First-principles data

With BEEF-vdW, on RPBE's structures, we obtain for a (109)-oriented AlZn2 surface (I4/mmm) (slab: large) (remark: relaxed again to a volume 9% larger than its try's) an E_ads(Cl) from BEEF-vdW of -1.32 eV, a BEEF-vdW-computed energy of adsorption for OH of -0.92 eV and a BEEF-vdW adsorption energy difference E_ads(Cl) − E_ads(OH) of -0.39 eV.

With BEEF-vdW, on RPBE's structures, we obtain for a (110)-oriented cubic Laves phase Zn2Hf surface (slab: large) an E_ads(Cl) from BEEF-vdW of -2.81 eV, a BEEF-vdW-computed energy of adsorption for OH of -2.48 eV and a BEEF-vdW adsorption energy difference E_ads(Cl) − E_ads(OH) of -0.33 eV.

Calculations on a (0001)-oriented AlTi2B6 surface (P6/mmm) (slab: large) with BEEF-vdW, on RPBE's structures yield an E_ads(Cl) from BEEF-vdW of -2.16 eV, a BEEF-vdW-computed energy of adsorption for OH of -1.79 eV and a BEEF-vdW adsorption energy difference E_ads(Cl) − E_ads(OH) of -0.37 eV.

With BEEF-vdW, on RPBE's structures, we obtain for the (100) surface of AgMg8Cd7Te16 (P1) (slab: large) an E_ads(Cl) from BEEF-vdW of -0.56 eV.

With BEEF-vdW, on RPBE's structures, we obtain for a (105)-oriented BeCu4 surface (I4/mmm) (slab: large) an E_ads(Cl) from BEEF-vdW of -1.25 eV, a BEEF-vdW-computed energy of adsorption for OH of -1.13 eV and a BEEF-vdW adsorption energy difference E_ads(Cl) − E_ads(OH) of -0.12 eV.

Calculations on a (0001)-oriented Ti4PdTe8 surface (P3m1) (slab: large) with BEEF-vdW, on RPBE's structures yield an E_ads(Cl) from BEEF-vdW of 0.26 eV.

With BEEF-vdW, on RPBE's structures, we obtain for a (11-21)-oriented CrTi2B6 surface (P6/mmm) (slab: large) an E_ads(Cl) from BEEF-vdW of -1.44 eV, a BEEF-vdW-computed energy of adsorption for OH of -1.22 eV and a BEEF-vdW adsorption energy difference E_ads(Cl) − E_ads(OH) of -0.22 eV.

Calculations on the (111) surface of CoZn2Al4 (Cmcm) (slab: large) with BEEF-vdW, on RPBE's structures yield an E_ads(Cl) from BEEF-vdW of -1.61 eV, a BEEF-vdW-computed energy of adsorption for OH of -1.56 eV and a BEEF-vdW adsorption energy difference E_ads(Cl) − E_ads(OH) of -0.05 eV.